{"formula": "InGaZnO4 in the amorphous state", "case": "O atom (neighbours Ga at 1.85 Å (which has 4 O), Zn at 1.94 Å (4 O), Ga at 1.95 Å (5 O)), quenched sample no. 8, free of defects, convolved with a 1 eV broadening function, energies calibrated on the observed peak of ZnO", "xc": "r²SCAN with half a core hole", "remark": "such values missed their lab check; a learned potential made the glass", "onset of the O K-edge absorption (where the cross-section reaches 0.25 Mb) [eV]": 532.25, "centroid of the O K-edge absorption (over 528 to 548 eV) [eV]": 539.28, "peak energy of the O K-edge absorption (1st of 2 peaks) [eV]": 537.5, "peak energy of the O K-edge absorption (2nd of 2 peaks) [eV]": 539.2}